{"formula": "isolated Ti⁰–Y⁰ atom pair", "case": "lowest electronic state found, head-on collision, by centre-of-mass energy", "xc": "scalar-relativistic r2SCAN", "remark": "not checked against measurements", "turning-point distance for a collision energy of 1000 eV [angstrom]": 0.570, "turning-point distance for a collision energy of 3000 eV [angstrom]": 0.3914}
{"formula": "the gas-phase reaction Ru(tmm)(CO)2 + Si(OH)(NH2)3 → RuH(OSi(NH2)3)(tmm)(CO)2", "case": "second reactant: a molecular model of a silanol on nitride; surface modeled: silicon nitride; tmm: trimethylenemethane", "xc": "r2SCAN-D4//ωB97X-D3(BJ)", "remark": "not checked against measurements; the pair has a much lower bound form, so the molecule may stay on the site instead; the new group bends back onto the metal, which a surface may not allow; a species has a lower, rearranged form; a species is a high-lying triplet, not what would really form", "ΔH_rxn at 298 K [kJ/mol]": 55.0}